First-principles data

Within r2SCAN, cubic MoNbW₂ (space group Fm-3m, no. 225) (remark: doubtful: two programs disagree under PBEsol) is found to have a λ of 0.252.
orthorhombic B₄HfV (space group Pmma, no. 51) (2 + 2 superlattice) was studied in PBEsol, where its λ equals 0.522 and its electron mean free path λ (300 K) equals 5.325 nm.
Within PBEsol, LaCoAl (space group C2/m) is found to have a λ of 0.394 and an electron mean free path λ (300 K) of 3.817 nm.
orthorhombic MoP₂V (space group Pmc2₁, no. 26) (2 + 2 superlattice) was studied in r2SCAN, where its λ equals 0.273 and its electron mean free path λ (300 K) equals 6.756 nm.
TiZrGe (space group Ima2) (on the lattice of TiNbGe) was studied in PBEsol, where its λ equals 0.260 and its electron mean free path λ (300 K) equals 7.274 nm.
Within r2SCAN, orthorhombic AgCu₂Rh (space group Pmm2, no. 25) is found to have a λ of 0.314 and an electron mean free path λ (300 K) of 7.955 nm.
cubic In₃Li (space group Pm-3m, no. 221) was studied in r2SCAN (remark: doubtful: two programs disagree under PBEsol), where its λ equals 0.675.
Within r2SCAN, cubic Al₂NiPt (space group Fm-3m, no. 225) is found to have a λ of 0.553 and an electron mean free path λ (300 K) of 13.55 nm.
orthorhombic PtTe (space group Cmcm, no. 63) was studied in PBEsol, where its λ equals 0.405 and its electron mean free path λ (300 K) equals 10.74 nm.
orthorhombic B₄TiY (space group Immm, no. 71) (on the lattice of YZrB4) was studied in r2SCAN, where its λ equals 0.346 and its electron mean free path λ (300 K) equals 8.610 nm.
orthorhombic AgIr₂Zn₄ (space group Cmmm, no. 65) was studied in r2SCAN, where its λ equals 0.178 and its electron mean free path λ (300 K) equals 23.89 nm.
Within r2SCAN, orthorhombic Al₄CuRh₃ (space group Pmmm, no. 47) is found to have a λ of 0.355 and an electron mean free path λ (300 K) of 15.32 nm.
Within r2SCAN, cubic CuNbTi₂ (space group Fm-3m, no. 225) is found to have a λ of 0.556 and an electron mean free path λ (300 K) of 2.789 nm.
Au3In (space group Pmm2) (on the lattice of Au3Ag) was studied in r2SCAN, where its λ equals 0.480 and its electron mean free path λ (300 K) equals 11.57 nm.
Within r2SCAN, trigonal BaSi2 (space group P-3m1) (-2.4% uniaxial strain along [11-20]) is found to have a λ of 0.342 and an electron mean free path λ (300 K) of 9.277 nm.
Within r2SCAN, orthorhombic AgCa₂Pd₂ (space group Immm, no. 71) is found to have a λ of 0.146 and an electron mean free path λ (300 K) of 24.96 nm.
Within PBEsol, cubic Pd₇Zn (space group Fm-3m, no. 225) (on the lattice of Au7Zn) is found to have a λ of 0.402 and an electron mean free path λ (300 K) of 4.775 nm.
orthorhombic B₄HfZr (space group Pmma, no. 51) (2 + 2 superlattice) was studied in PBEsol, where its λ equals 0.118 and its electron mean free path λ (300 K) equals 49.20 nm.
Within r2SCAN, orthorhombic C₂MoN₂Ti₃ (space group Cmmm, no. 65) is found to have a λ of 0.700 and an electron mean free path λ (300 K) of 3.466 nm.
V6AlZn (space group Amm2) was studied in r2SCAN, where its λ equals 0.635 and its electron mean free path λ (300 K) equals 1.705 nm.
cubic PtSi₂ (space group Fm-3m, no. 225) was studied in PBEsol, where its λ equals 0.489 and its electron mean free path λ (300 K) equals 8.250 nm.
WMo2VC4 (space group Pmm2) was studied in r2SCAN, where its λ equals 0.534 and its electron mean free path λ (300 K) equals 5.311 nm.
orthorhombic IrRu₂W (space group Ama2, no. 40) was studied in r2SCAN, where its λ equals 0.388 and its electron mean free path λ (300 K) equals 8.206 nm.
cubic Ba₂CaSr (space group F-43m, no. 216) was studied in PBEsol (remark: doubtful), where its λ equals 0.345 and its electron mean free path λ (300 K) equals 3.956 nm.
Within PBEsol, orthorhombic CN₃Nb₂W₂ (space group Pmm2, no. 25) (on the lattice of V2W2CN3) is found to have a λ of 0.442 and an electron mean free path λ (300 K) of 6.927 nm.
Within PBEsol, NbTiN2 (space group Pmc21) (on the lattice of NbMoN2) is found to have a λ of 0.448 and an electron mean free path λ (300 K) of 3.620 nm.
NbTiMo4 (space group Cmm2) was studied in r2SCAN, where its λ equals 0.644 and its electron mean free path λ (300 K) equals 6.922 nm.
cubic AuZn (space group P2₁3, no. 198) was studied in PBEsol, where its λ equals 0.416 and its electron mean free path λ (300 K) equals 10.27 nm.
orthorhombic Si₄TaTi (space group Amm2, no. 38) was studied in PBEsol, where its λ equals 0.522 and its electron mean free path λ (300 K) equals 4.809 nm.
Within r2SCAN, orthorhombic Ge₄MoTi (space group F222, no. 22) is found to have a λ of 0.462 and an electron mean free path λ (300 K) of 4.524 nm.
Within PBEsol, MoW3 (space group P2/m) (on the lattice of TiW3) is found to have a λ of 0.304 and an electron mean free path λ (300 K) of 16.08 nm.
Within r2SCAN, trigonal GaIn₂NSb₂ (space group P3m1, no. 156) (-1.5% biaxial strain in the (11-20) plane) (remark: doubtful) is found to have a λ of 0.406 and an electron mean free path λ (300 K) of 5.237 nm.